Task: estimate the r2SCAN meta-GGA result for an In atom (bonded to 5 O; 3.97 Å from the defect) at an O vacancy (charge 0; the missing O was bonded to 4 In; nearest metals In at 1.8 Å, In at 1.9 Å, In at 2.2 Å, In at 2.9 Å and In at 3.5 Å) in amorphous In2O3 (a-In2O3) (remark: not checked against measurements; a learned potential made the glass; it may ionize in a larger cell; with the core hole its sign may differ).
Answer: initial-state indium 1s core-electron binding energy minus its mean value in the film without defects -0.09 eV and In 1s binding energy shift in the initial-state approximation, relative to the same atom without the defect -0.01 eV

Q: What does LAK on r²SCAN geometries give for a Ga atom (with a share of the trapped electrons; neighbours O at 1.87, 1.99, 2.00 and 2.07 Å; nearest metal Ga at 2.47 Å; 2.6 Å from the defect) at interstitial H (charge -1; as a hydroxyl; nearest metals Zn at 2.4 Å, In at 2.6 Å, Ga at 2.6 Å, Ga at 2.6 Å and Zn at 2.7 Å) in non-crystalline In–Ga–Zn oxide with [In]:[Ga]:[Zn] = 1:3:6 (remark: such values missed their lab check; a learned potential made the glass; metals trap two of the electrons, and in HSE06 such forms are almost never as stable as charge +1)?
A: The ⁷¹Ga QCC (C_Q) is -21.0 MHz and the η_Q is 0.68.

Task: estimate the r²SCAN+rVV10 result for the etch step ClF3(g) → ClF (near the surface, with no covalent bond to it) + F (held as an anion, near the surface but with no covalent bond to it) + F (on the site's own Si), with the surface's Si-Si parted (the first reaction of ClF3 near the Si-Si dimer bond of (*Si)2(*SiCl)SiCl) on Cl-terminated Si(100)-(2×1) (one Cl per dimer atom) (simulation cell of 1.18 nm²) (remark: the path was followed in a higher electronic state).
Answer: change in zero-point energy from the separated reactants to the product -0.04 eV

Q: What does HSE06 hybrid DFT give for the B(Si)–P(Si) complex in sinoite (Si2N2O) (charge +1, spin 1/2, about C1 symmetry, nucleus: O with 1 B at 1.43 Å and 1 Si at 1.62 Å, 2.47 Å from the atom with the most spin) (remark: not fully relaxed)?
A: The ¹⁷O hyperfine coupling (A_xx + A_yy + A_zz)/3 is -9.28 MHz, the ¹⁷O anisotropic HFCC A_aniso (A∥ = A_iso + 2A_aniso) is -9.16 MHz, the ¹⁷O quadrupole coupling constant is -6.75 MHz, the quadrupolar asymmetry parameter η_Q is 0.28, the spin-up minus spin-down electron count in the atom's Voronoi cell is 0.050 electrons and the spin-up minus spin-down s occupation in the atom's PAW sphere is 0.002 electrons.